DFT results

According to DFT (PBEsol), W7TiO16 in P1 (remark: doubtful: the cell and its end members may not have kept one structure) has a mixing enthalpy with respect to P21/c TiO2 and P21/c WO2 of 6.661 meV per atom.